| Crystal | Space group | System | observed | Functional | Remark | Result |
|---|---|---|---|---|---|---|
| ordered Sc$_{0.5}$Al$_{0.5}$BN$_2$ | P3m1, trigonal | - | - | r²SCAN | - | volume per atom 9.1 Å³ per atom |
| Cd2SSe | P-4m2 | I substituting for S, 1 in 8 | - | r²SCAN | - | theoretical largest spacing between adjacent energy levels near the Fermi level 1.214 eV; theoretical gap between the highest occupied and lowest unoccupied levels 0.000 eV |
| CoNi$_3$Si$_8$ | Pm-3m, cubic | Sn atom occupying a Si lattice site, on 1 of 16 sublattice sites | - | GGA-PBEsol | doubtful: it includes the strain energy of another functional's geometry | substitution energy E$_{sub}$ 1.47 eV |
| hexagonal-diamond Ge(10-10) surface | - | H-passivated thin film, t = 6.9 Å | - | GGA-PBE | - | electron affinity 3.51 eV |
| GaAl$_2$P$_2$Sb | P3m1, trigonal | - | - | optB88-vdW | - | theoretical gap between the highest occupied and lowest unoccupied levels 0.000 eV |
| TiMnGa$_2$ | Pmmm, orthorhombic | - | - | LDA | - | net magnetic moment μ 0.56 μ_B/atom |
| CoFe | - | thin (110)-oriented layer, around 10 angstroms thick, outermost iron swapped out for platinum | - | GGA-PBEsol | - | ⟨d$_{NN}$⟩ 2.395 Å; thickness between the outermost atoms 8.314 Å; d$_{NN}$ between a substituted site and the rest of the film 2.441 Å |
| Fe2PdPtNi4 | Pmm2 | - | - | LDA | - | theoretical bandgap 0.00 eV |
| S | P3121 | under +1.5% of biaxial strain in the (0001) plane | unstrained S (Fddd): band gap 2.5 eV | LDA | - | theoretical largest spacing between adjacent energy levels near the Fermi level 1.838 eV; theoretical gap between the highest occupied and lowest unoccupied levels 1.838 eV |
| Al(001) surface | Fm-3m, cubic | 18.1 Å slab | Al (Fm-3m): mean surface energy 0.98 J/m² (crystal-vapor) | MEAM (force field) | - | surface energy γ 0.85 J/m^2 |
| double perovskite Ba$_2$MnMoO$_6$ | - | - | - | r²SCAN | doubtful: the average over energy may be far from the value at the Fermi level itself, and can even change the other way | spin polarization near E$_F$ 30.67 % |
| AgGaSSe | Cc, monoclinic | - | - | GGA-PBEsol | - | shortest nearest-neighbor distance 2.318 Å |
| Mg2AlIn | P2/m | Sn substituting for Al, 1 in 8 | - | GGA-PBEsol | - | N(E) within ~0.4 eV of E$_F$ 0.414 states/eV per atom |
| bcc K(111) surface | - | 7.6 Å slab | - | GGA-PBE | doubtful: the k-mesh, or the interpolation on it, may be too coarse | N(E) within ~0.2 eV of E$_F$ 0.890 states/eV per atom |
| Si$_3$C | P3m1, trigonal | B atom occupying a C lattice site, on 1 of 9 sublattice sites | - | r²SCAN | - | N(E) within ~0.4 eV of E$_F$ 0.157 states/eV per atom |
| Li$_2$AgSn$_2$ | I4$_1$/amd, tetragonal | - | - | PBE+D3 | - | N(E) within ~0.2 eV of E$_F$ 0.239 states/eV per atom |
| 2H-GaSb(11-20) surface | - | 8.6 Å slab | - | GGA-PBEsol | - | surface energy γ 0.48 J/m^2 |
| V$_4$GeS$_8$ | I-4m2, tetragonal | neutral vanadium vacancy defect, 26 atoms per supercell | - | GGA-PBE | - | average nearest-neighbor outward relaxation at the defect site -0.004 Å; largest displacement magnitude among host-lattice atoms 0.123 Å |
| Al$_3$PSb$_2$ | Cm, monoclinic | As atom occupying a P lattice site, on 1 of 5 sublattice sites | - | PW91 | doubtful: it includes the strain energy of another functional's geometry | substitution energy E$_{sub}$ 0.20 eV |
| zinc-blende GaAs | F-43m | (110) surface, 4.0 Å film | surface energy 0.76 J/m² ((110) face, fracture surface energy) | LDA | doubtful: it includes the strain energy of another functional's geometry | surface energy γ 0.66 J/m^2 |
| Ga5Sb4As | I-4 | - | - | GGA-PBE | - | crystallographic density D$_x$ 5.276 g cm⁻³; ⟨d$_{NN}$⟩ 2.597 Å; unit cell dimension a 9.674 Å; unit cell dimension c 6.124 Å; average distance d$_{avg}$ from Sb to the 4 nearest atoms 2.686 Å |
| HfTaSe$_4$ | - | atomically thin sheet | - | MS2 | doubtful | N(E) within ~0.4 eV of E$_F$ 0.382 states/eV per atom |
| Hf2TiC3 | P2/m | - | - | PW91 | - | N(E) within ~0.4 eV of E$_F$ 0.150 states/eV per atom |
| InGaAlBSb$_4$(010) surface | Cm, monoclinic | 6.4 Å slab | - | GGA-PBE | - | surface energy γ 0.33 J/m^2 |